Calculations on IrMo$_3$ (No. 223) with PBEsol (remark: not checked against measurements; the lattice has imaginary phonons at 295 K in one or more functionals) yield a spin-summed Fermi surface area of 37.6 Å⁻², a v$_F$ (Fermi-surface average) of 3.77 ×10⁵ m/s and a Fermi-level DOS per atom of 1.21 states/(eV atom).
Calculations on NaTl-type ZnLi (No. 227) with PBEsol (remark: not checked against measurements) yield a spin-summed Fermi surface area of 36.5 Å⁻², a v$_F$ (Fermi-surface average) of 10.8 ×10⁵ m/s and a Fermi-level DOS per atom of 0.305 states/(eV atom).
With RPBE, we obtain for NiAs-type RhTe (remark: not checked against measurements) a spin-summed Fermi surface area of 30.7 Å⁻², a v$_F$ (Fermi-surface average) of 6.64 ×10⁵ m/s and a Fermi-level DOS per atom of 0.638 states/(eV atom).
With HSE06, we obtain for MoIr3 (P63/mmc) (remark: not checked against measurements) a spin-summed Fermi surface area of 32.0 Å⁻², a v$_F$ (Fermi-surface average) of 6.51 ×10⁵ m/s and a Fermi-level DOS per atom of 0.475 states/(eV atom).
Calculations on ScGe$_2$ (No. 63) with r2SCAN+SOC (remark: not checked against measurements) yield a spin-summed Fermi surface area of 23.7 Å⁻², a v$_F$ (Fermi-surface average) of 8.18 ×10⁵ m/s and a Fermi-level DOS per atom of 0.367 states/(eV atom).
Calculations on LaNi2Si (R-3m) with LAK (remark: not checked against measurements) yield a spin-summed Fermi surface area of 25.9 Å⁻², a v$_F$ (Fermi-surface average) of 5.94 ×10⁵ m/s and a Fermi-level DOS per atom of 0.534 states/(eV atom).
With PBEsol, we obtain for Ru$_2$Sc (No. 194) (remark: not checked against measurements) a spin-summed Fermi surface area of 31.5 Å⁻², a v$_F$ (Fermi-surface average) of 3.33 ×10⁵ m/s and a Fermi-level DOS per atom of 1.09 states/(eV atom).
Calculations on B2 AlNi (No. 221) with r2SCAN (VASP) (remark: not checked against measurements) yield a spin-summed Fermi surface area of 42.0 Å⁻², a v$_F$ (Fermi-surface average) of 7.85 ×10⁵ m/s and a Fermi-level DOS per atom of 0.399 states/(eV atom).
Calculations on MgAl2 (I41/amd) with RPBE (remark: not checked against measurements) yield a spin-summed Fermi surface area of 40.1 Å⁻², a v$_F$ (Fermi-surface average) of 11.8 ×10⁵ m/s and a Fermi-level DOS per atom of 0.423 states/(eV atom).
With r2SCAN+SOC, we obtain for CsCl-type RuSi (No. 221) (remark: not checked against measurements) a spin-summed Fermi surface area of 16.7 Å⁻², a v$_F$ (Fermi-surface average) of 11.6 ×10⁵ m/s and a Fermi-level DOS per atom of 0.115 states/(eV atom).
With r2SCAN, we obtain for NiSi (No. 59) (in the setting with a < b) (remark: not checked against measurements) a spin-summed Fermi surface area of 22.6 Å⁻², a v$_F$ (Fermi-surface average) of 7.14 ×10⁵ m/s and a Fermi-level DOS per atom of 0.252 states/(eV atom).
With RPBE, we obtain for AlNbRu$_2$ (No. 225) (remark: not checked against measurements; it has a gap in HSE06, so may be no metal) a spin-summed Fermi surface area of 2.52 Å⁻², a v$_F$ (Fermi-surface average) of 3.86 ×10⁵ m/s and a Fermi-level DOS per atom of 0.0624 states/(eV atom).
Calculations on ZrCo3B2 (P6/mmm) with r2SCAN+SOC (remark: not checked against measurements; the lattice has imaginary phonons at 295 K in one or more functionals) yield a spin-summed Fermi surface area of 29.1 Å⁻², a v$_F$ (Fermi-surface average) of 4.56 ×10⁵ m/s and a Fermi-level DOS per atom of 0.532 states/(eV atom).
With HSE06, we obtain for theta-CuAl2 (I4/mcm) (remark: not checked against measurements) a spin-summed Fermi surface area of 39.7 Å⁻², a v$_F$ (Fermi-surface average) of 13.8 ×10⁵ m/s and a Fermi-level DOS per atom of 0.278 states/(eV atom).
Calculations on NbRh (Pmma) with HSE06 (remark: not checked against measurements; the lattice has imaginary phonons at 295 K in one or more functionals) yield a spin-summed Fermi surface area of 36.3 Å⁻², a v$_F$ (Fermi-surface average) of 5.75 ×10⁵ m/s and a Fermi-level DOS per atom of 0.672 states/(eV atom).
With RPBE, we obtain for CoSn-type PbRh (remark: not checked against measurements; the lattice has imaginary phonons at 295 K in one or more functionals) a spin-summed Fermi surface area of 19.1 Å⁻², a v$_F$ (Fermi-surface average) of 7.44 ×10⁵ m/s and a Fermi-level DOS per atom of 0.374 states/(eV atom).